Calculated properties

fluorite CdF2 (Fm-3m) was studied in LDA+U, where its Poisson's ratio (Voigt–Reuss–Hill average) equals 0.370, its polycrystalline longitudinal sound velocity equals 5.145 km/s, its aggregate shear-wave velocity VS equals 2.334 km/s and its elastic Debye temperature θD equals 337.4 K. Measurements on CdF2 (Fm-3m) find a Poisson's ratio of 0.36 (fluorite, 295 K, Hill average of single-crystal constants, ultrasonic pulse), a longitudinal speed of sound of 4.838 km/s (fluorite, 295 K, Hill average of single-crystal constants, ultrasonic pulse), a transverse speed of sound of 2.274 km/s (fluorite, 295 K, Hill average of single-crystal constants, ultrasonic pulse) and a Debye temperature of 317 K (CaF2 type, 298 K, diffraction, X-ray Debye-Waller factors). the indium aluminum nitride InAlN2 (No. 187) (under an applied pressure of 8 GPa) was studied in HSE06@PBE, where its calculated band gap Eg equals 1.93 eV. In the lab, Al0.5In0.5N (alloy, wurtzite, P63mc) shows an optical gap of 2.56 eV (film, sputtered on sapphire, degenerate n-type 10^20-10^21 cm-3, Burstein-Moss shifted).